First-principles data

According to r2SCAN meta-GGA, monoclinic FHoMoO4 (P21/c) (absolute temperature 600 K) has a lattice thermal conductivity (a) of 1.5 W/(m K), a lattice thermal conductivity (b) of 1.4 W/(m K) and a lattice thermal conductivity (c) of 1.7 W/(m K).